First-principles data

| Compound | Symmetry | Case | Method | Remark | Result |
|---|---|---|---|---|---|
| Mg2PBr | R3m | - | PBE+D3(BJ) | doubtful | hole effective mass m<sub>h</sub>* harmonically averaged over directions 0.396 m_0 |
| rutile tin dioxide | P4<sub>2</sub>/mnm | +1.6% equibiaxial strain in (001), other strain components zero | r²SCAN | - | hole effective mass m<sub>h</sub>* harmonically averaged over directions 1.468 m_0; E<sub>strained</sub> − E<sub>unstrained</sub> 7.831 meV atom⁻¹; direction-averaged in-plane stress σ<sub>ip</sub> (positive for tension) 6.202 GPa |
| trigonal In<sub>2</sub>AlP<sub>2</sub>As | P3m1 | - | GGA-PBEsol | - | hole effective mass m<sub>h</sub>* harmonically averaged over directions 0.144 m_0; Hill shear modulus 33.79 GPa; Young's modulus (Voigt–Reuss–Hill average) 87.00 GPa; C<sub>11</sub> 118.9 GPa; C<sub>12</sub> 45.09 GPa |
| PbZrO3 | Pm-3m | at 5 GPa | LDA (VWN) | - | hole effective mass m<sub>h</sub>* harmonically averaged over directions 0.433 m_0 |
| monoclinic GaAlO<sub>3</sub> | Cm | - | LDA | - | hole effective mass m<sub>h</sub>* harmonically averaged over directions 3.639 m_0 |
| YScAlN3 | Cm | - | GGA-PBE | - | hole effective mass m<sub>h</sub>* harmonically averaged over directions 0.415 m_0 |
| monoclinic LaYSc<sub>2</sub>O<sub>6</sub> | Cm | [100] axis strained uniaxially by +2.25% | LDA | - | hole effective mass m<sub>h</sub>* harmonically averaged over directions 1.647 m_0; E<sub>strained</sub> − E<sub>unstrained</sub> 2.876 meV atom⁻¹; uniaxial stress σ (positive in tension) 3.131 GPa |
| GaGe<sub>2</sub>SbS<sub>5</sub> | - | 2D sheet, using the ScGe<sub>2</sub>SbS<sub>5</sub> cell parameters | r²SCAN | - | hole effective mass m<sub>h</sub>* harmonically averaged over directions 0.737 m_0 |